Task: estimate the HSE06 result for tetragonal AgPt₅Se (#123).
Answer: energy of formation 0.0 eV per atom

Task: estimate the r2SCAN+rVV10 result for monoclinic HfN₂TiZr (#8) (remark: doubtful: it includes the strain energy of another functional's geometry).
Answer: energy of formation -1.7 eV per atom

Q: What does r2SCAN+D3(BJ) give for rhombohedral AlInSe₆Zn₃ (#146) (remark: doubtful: it includes the strain energy of another functional's geometry)?
A: The energy of formation is -0.8 eV per atom.

Task: estimate the PET-OMat-S (machine-learned potential) result for HoMn2 (Fd-3m).
Answer: energy of formation 0.0 eV per atom

Q: What does PBEsol give for tetragonal GeSb₂Se₄ (#119)?
A: The energy of formation is -0.2 eV per atom.

Task: estimate the rev-vdW-DF2 result for trigonal InSb₄Se₇ (#164).
Answer: energy of formation -0.3 eV per atom

Q: What does PBEsol give for triclinic C₂Li₂N₂SSe (#1) (P1 order with 67% unlike pairs)?
A: The energy of formation is -0.3 eV per atom.

Q: What does r2SCAN+rVV10 give for Ir2B3 (P63/mmc)?
A: The energy of formation is -0.1 eV per atom.

Q: What does SevenNet-0 (machine-learned potential) give for monoclinic CoGeHf₂ (#11) (remark: doubtful: it relaxed to a cell whose proportions differ from the given one's by over 8%)?
A: The energy of formation is -0.6 eV per atom.

Task: estimate the r2SCAN+D3(BJ) result for monoclinic niobium disulfide (#12) (remark: doubtful: the cell's symmetry or starting geometry may have kept it from a lower structure).
Answer: energy of formation -1.2 eV per atom
In the lab, NbS2 (phase not stated) shows a formation enthalpy of -356 kJ/mol (298.15 K).

Q: What does SCAN+rVV10 give for monoclinic strontium pyrotantalate (#12)?
A: The energy of formation is -3.3 eV per atom.

Q: What does r²SCAN give for Pb4SSe3 (R-3m)?
A: The energy of formation is -0.7 eV per atom.

Task: estimate the HSE06 result for tetragonal dichromium nitride (#141) (remark: doubtful: it includes the strain energy of another functional's geometry).
Answer: energy of formation 0.5 eV per atom
In experiments on Cr2N (P-31m), the formation enthalpy is -114 kJ/mol, or -0.394 eV/atom (298 K).

Q: What does r²SCAN give for hexagonal Co₂Cu₃W₃ (#189)?
A: The energy of formation is 0.4 eV per atom.

Task: estimate the RPA@r2SCAN result for tetragonal Nb₂Ru (#139).
Answer: energy of formation -0.2 eV per atom

Task: estimate the LDA result for orthorhombic AlRuTa (#38) (remark: doubtful: it includes the strain energy of another functional's geometry).
Answer: energy of formation -0.3 eV per atom

Task: estimate the PET-OMAD-S+D3(BJ) (machine-learned potential) result for monoclinic AgCdGaTe₃ (#9).
Answer: energy of formation -0.2 eV per atom

Q: What does MACE-MPA-0 (machine-learned potential) give for hexagonal Sn₂V (#181)?
A: The energy of formation is 0.2 eV per atom.

Task: estimate the PBEsol result for cubic AsBiLa₂ (#227).
Answer: energy of formation -1.3 eV per atom

Q: What does PET-OMat-S (machine-learned potential) give for monoclinic Ag₂HgS₂Se₂Sn (#5)?
A: The energy of formation is -0.2 eV per atom.

Task: estimate the PBEsol result for InNi3Sn3 (Cm).
Answer: energy of formation -0.3 eV per atom

Q: What does PBEsol give for hexagonal GeNi₃ (#194)?
A: The energy of formation is -0.3 eV per atom.
Experiment gives GeNi3 (Pm-3m) a formation enthalpy of -117 kJ/mol.

Task: estimate the PBEsol result for rhombohedral CuMg₇O₈ (#166).
Answer: energy of formation -2.5 eV per atom

Q: What does rev-vdW-DF2 give for WHfTe4 (Cm) (remark: doubtful: it includes the strain energy of another functional's geometry)?
A: The energy of formation is -0.3 eV per atom.

Q: What does HSE06 give for trigonal SeSiZn (#156)?
A: The energy of formation is 0.1 eV per atom.

Q: What does HSE06 give for rhombohedral SeTe₂Ti₃ (#155)?
A: The energy of formation is -0.9 eV per atom.

Q: What does MS-B86bl give for trigonal C₅Si₄Sn₃ (#156) (remark: doubtful: it includes the strain energy of another functional's geometry)?
A: The energy of formation is 0.9 eV per atom.

Task: estimate the PBEsol result for Ti3WCu2 (P4/mmm).
Answer: energy of formation -0.1 eV per atom

Q: What does PBEsol+D3(BJ) give for Mg4S2SeTe (P-4m2) (remark: doubtful: it includes the strain energy of another functional's geometry)?
A: The energy of formation is -1.2 eV per atom.

Task: estimate the PBEsol result for rhombohedral InS₂Y (#166).
Answer: energy of formation -1.4 eV per atom

Task: estimate the vdW-DF-cx result for tetragonal N₄WZr₄ (#87) (remark: doubtful: it includes the strain energy of another functional's geometry).
Answer: energy of formation -1.8 eV per atom

Task: estimate the r²SCAN result for rhombohedral S₂Se₂Sn₅Te (#160).
Answer: energy of formation -0.4 eV per atom